[HSE06] dimolybdenum nitride (Mo2N) (space group I41/amd): Mo spin moment = 0.00 μB
[PBE+U] red bronze KMo3O9: Mo spin moment = 0.39 μB